Calculated properties

Formula & Symmetry & System & Functional & Remark & Result \\
\hline
beta-SiC & - & uniaxial strain ∥ [110]: +3.6%, transverse dimensions constant & r²SCAN & - & elastic strain energy 20.79 meV/atom; uniaxial stress (+ tensile, − compressive) 17.39 GPa \\
Fe6PtNi & P4/mmm & -2% biaxial strain in the (001) plane & EAM (force field) & doubtful: it relaxed to a cell whose proportions differ from the given one's by over 8% & elastic strain energy 5.445 meV/atom; mean in-plane stress σ$_{∥}$ (positive = tensile) -3.657 GPa \\
rhombohedral ordered TiTa$_{0.5}$Nb$_{0.5}$N$_{2}$ & #160 & -1.6% equibiaxial strain in (0001) & PET-OMAD-S (machine-learned potential) & - & elastic strain energy 6.102 meV/atom; mean in-plane stress σ$_{∥}$ (positive = tensile) -6.129 GPa \\
tetragonal Cr$_{3}$P & #121 & -3% biaxial strain in (110), no Poisson relaxation & GGA-PBE & doubtful & elastic strain energy 41.72 meV/atom \\
As4S4TeSe & Imm2 & -3% uniaxial strain along [100] & LDA & doubtful: it relaxed to a cell whose proportions differ from the given one's by over 8% & elastic strain energy 7.114 meV/atom; uniaxial stress (+ tensile, − compressive) -3.325 GPa \\
wurtzite AlSb & P63mc & -0.75% uniaxial strain along [0001] & r²SCAN+D3(BJ) & - & elastic strain energy 0.659 meV/atom; uniaxial stress (+ tensile, − compressive) -0.842 GPa \\
Ta2Nb3C5 & R-3m & -1% biaxial strain in the (0001) plane & PET-OMat-S (machine-learned potential) & - & elastic strain energy 3.540 meV/atom; mean in-plane stress σ$_{∥}$ (positive = tensile) -5.055 GPa \\
Mo2Se3Te & P3m1 & +0.8% biaxial strain in the (0001) plane & PBE+D3(BJ) & - & elastic strain energy 1.540 meV/atom; mean in-plane stress σ$_{∥}$ (positive = tensile) 1.583 GPa \\
Sn2GeSiO8 & Cmm2 & -1.5% biaxial strain in the (010) plane & GGA-PBE & - & elastic strain energy 8.471 meV/atom; mean in-plane stress σ$_{∥}$ (positive = tensile) -8.791 GPa \\
monoclinic ordered LiTa$_{0.5}$Nb$_{0.5}$O$_{3}$ & #5 & -1% equibiaxial strain in (100) & GGA-PBEsol & - & elastic strain energy 1.388 meV/atom; mean in-plane stress σ$_{∥}$ (positive = tensile) -1.405 GPa \\
orthorhombic ordered PbZr$_{0.5}$Hf$_{0.5}$O$_{3}$ & #25 & -1% equibiaxial strain in (001) & MACE-MPA-0 (machine-learned potential) & - & elastic strain energy 1.893 meV/atom; mean in-plane stress σ$_{∥}$ (positive = tensile) -1.983 GPa \\
Ga6AlP3As4 & R3m & -3% uniaxial strain along [11-20] & PET-OMat-S (machine-learned potential) & - & elastic strain energy 7.253 meV/atom; uniaxial stress (+ tensile, − compressive) -3.540 GPa \\
Ga5AlP6 & Pm & +1.5% biaxial strain in the (001) plane & GFN1-xTB (tight binding) & - & elastic strain energy 4.530 meV/atom; mean in-plane stress σ$_{∥}$ (positive = tensile) 2.129 GPa \\
cubic LuCu$_{5}$ & - & +2% equibiaxial strain in (001) & PET-OMAD-S (machine-learned potential) & - & elastic strain energy 5.209 meV/atom; mean in-plane stress σ$_{∥}$ (positive = tensile) 2.975 GPa \\
monoclinic Ti$_{6}$CN$_{5}$ & #12 & +0.75% equibiaxial strain in (100) & GFN1-xTB (tight binding) & - & elastic strain energy 1.473 meV/atom; mean in-plane stress σ$_{∥}$ (positive = tensile) 3.018 GPa \\
GaAlAsSb & P3m1 & +1.6% uniaxial strain along [0001], other dimensions held & LDA & - & elastic strain energy 2.738 meV/atom; uniaxial stress (+ tensile, − compressive) 2.139 GPa \\
6H-ZnS & - & -0.8% equibiaxial strain in (0001) & Stillinger-Weber (force field) & - & elastic strain energy 0.890 meV/atom; mean in-plane stress σ$_{∥}$ (positive = tensile) -0.942 GPa \\
monoclinic Hf$_{2}$W$_{2}$N$_{5}$ & #12 & +4.5% equibiaxial strain in (001) & PET-OMat-S (machine-learned potential) & - & elastic strain energy 60.22 meV/atom; mean in-plane stress σ$_{∥}$ (positive = tensile) 17.61 GPa \\
tetragonal Ba$_{2}$FeNbO$_{6}$ & #123 & uniaxial strain ∥ [001]: +3.6%, transverse dimensions constant & PET-OMat-S (machine-learned potential) & not the ground state & elastic strain energy 9.664 meV/atom; uniaxial stress (+ tensile, − compressive) 5.743 GPa \\
orthorhombic ordered W$_{0.5}$Mo$_{0.5}$Se$_{2}$ & #51 & +2% biaxial strain in (100), no Poisson relaxation & GFN1-xTB (tight binding) & - & elastic strain energy 8.427 meV/atom; mean in-plane stress σ$_{∥}$ (positive = tensile) 3.353 GPa \\
MnFeNi6 & P4/mmm & -1.2% biaxial strain in the (001) plane & MEAM (force field) & - & elastic strain energy 2.289 meV/atom; mean in-plane stress σ$_{∥}$ (positive = tensile) -2.752 GPa \\
NiAs-type MoN & #194 & +0.75% equibiaxial strain in (11-20) & PET-OMAD-S (machine-learned potential) & - & elastic strain energy 2.259 meV/atom; mean in-plane stress σ$_{∥}$ (positive = tensile) 4.793 GPa \\
GaSe & I4/mcm & -2.4% uniaxial strain along [110] & GGA-PBEsol & - & elastic strain energy 2.339 meV/atom; uniaxial stress (+ tensile, − compressive) -1.351 GPa \\
monoclinic CuP$_{2}$ & #14 & shear strain of +0.75% between the [010] and [001] directions & PET-OMat-S (machine-learned potential) & - & elastic strain energy 0.191 meV/atom; shear component of the stress tensor 0.483 GPa \\